DFT results

- CsKTe3 in Cmc21: DFT-LDA theoretical bandgap 0.63 eV
- Pb5S3Se2 in No. 12: DFT-LDA (remark: doubtful: the gap is so narrow that the bands may be inverted) average electron effective mass 0.12 m_0
- CuAg3Ge4P4S4 in R3m: PET-MAD-S 1.6 (machine-learned potential) ΔH_f -0.18 eV atom⁻¹
- Ti3Ta2Al2C3 in R3m, Zn substituting for Al (next to 6 Al, 3 Ta and 3 Ti), 1 in 8: HSE06 hybrid DFT energy of substitution 0.68 eV